Task: estimate the r²SCAN result for Ca3Y (space group P4/nmm).
Answer: volumetric mass density 2.15 g/cc

Q: What does r2SCAN+rVV10 give for C4H16B10 (space group C2/c)?
A: The volumetric mass density is 1.14 g/cc.

Task: estimate the r²SCAN result for Aurivillius-phase BBN.
Answer: volumetric mass density 7.67 g/cc

Task: estimate the r2SCAN+rVV10 result for C18H12N6O4Zn (space group C2).
Answer: volumetric mass density 1.75 g/cc

Task: estimate the r²SCAN result for Ba2NdSbO6 (space group R-3).
Answer: volumetric mass density 6.68 g/cc

Task: estimate the r²SCAN result for CaY2F8 (space group Fmm2) (remark: elastically unstable).
Answer: volumetric mass density 3.84 g/cc

Q: What does r2SCAN+U give for Ba2TiNbO6 (space group Fm-3m)?
A: The volumetric mass density is 6.39 g/cc.

Q: What does r²SCAN give for La4IrPd (space group P2_1/m) (remark: elastically unstable)?
A: The volumetric mass density is 7.92 g/cc.

Q: What does r2SCAN+rVV10 give for BaSrIr (space group P2_1/m) (remark: elastically unstable)?
A: The volumetric mass density is 5.78 g/cc.

Task: estimate the r2SCAN+U result for Ba3SrCo4O12 (space group Pmm2).
Answer: volumetric mass density 5.95 g/cc

Q: What does r²SCAN give for BaRh2SnSb (space group P4/nmm)?
A: The volumetric mass density is 8.35 g/cc.

Task: estimate the r2SCAN+U result for CeTiO3Br (space group C2/m).
Answer: volumetric mass density 5.06 g/cc

Task: estimate the r²SCAN result for SrPt4B (space group P6/mmm).
Answer: volumetric mass density 14.6 g/cc

Q: What does r2SCAN+rVV10 give for C14H10HgN6S2 (space group C2/c)?
A: The volumetric mass density is 2.17 g/cc.

Task: estimate the r2SCAN+U result for Y2MgCoO6 (space group R-3).
Answer: volumetric mass density 5.57 g/cc

Q: What does r2SCAN+rVV10 give for C4H6DyFO6 (space group C2/m)?
A: The volumetric mass density is 3.27 g/cc.

Q: What does r²SCAN give for CaZrZn (space group I4/mmm) (remark: elastically unstable)?
A: The volumetric mass density is 4.36 g/cc.

Task: estimate the r2SCAN+rVV10 result for Bi4SbS7 (space group Cm).
Answer: volumetric mass density 6.44 g/cc

Task: estimate the r²SCAN result for Sr2GaRuO6 (space group C2/m).
Answer: volumetric mass density 6.18 g/cc

Q: What does r²SCAN give for Ni3Pd7 (space group C2/m)?
A: The volumetric mass density is 11 g/cc.

Q: What does r²SCAN give for Y2Pt3AlGe4 (space group P-4m2)?
A: The volumetric mass density is 9.81 g/cc.

Task: estimate the r²SCAN result for Ba4BiScTi4O15 (space group Cmmm).
Answer: volumetric mass density 6.39 g/cc

Q: What does r²SCAN give for Ba5Ca4 (space group I4/mmm)?
A: The volumetric mass density is 2.78 g/cc.

Q: What does r²SCAN give for SrCuTeO5 (space group C2/c)?
A: The volumetric mass density is 5.70 g/cc.

Q: What does r2SCAN+U give for CaCuCo2F8 (space group Cmmm)?
A: The volumetric mass density is 4.08 g/cc.

Task: estimate the r²SCAN result for LaAu3Al (space group P6_3/mmc) (remark: elastically unstable).
Answer: volumetric mass density 11.7 g/cc

Q: What does r²SCAN give for HfMnRhPt (space group I-4m2) (remark: elastically unstable)?
A: The volumetric mass density is 13.6 g/cc.

Q: What does r²SCAN give for Ca2Ni3RhSb4 (space group P-4m2)?
A: The volumetric mass density is 6.99 g/cc.

Task: estimate the r²SCAN result for Y2Ni4ZnSn3 (space group P-4m2).
Answer: volumetric mass density 7.57 g/cc

Task: estimate the r2SCAN+rVV10 result for FeC6N2H4Br2 (space group Pmc2_1).
Answer: volumetric mass density 2.48 g/cc

Q: What does r²SCAN give for In3CrZr3S8 (space group P2_1/m) (remark: elastically unstable)?
A: The volumetric mass density is 4.30 g/cc.

Q: What does r2SCAN+rVV10 give for CrTa3Se8 (space group P-6m2)?
A: The volumetric mass density is 7.81 g/cc.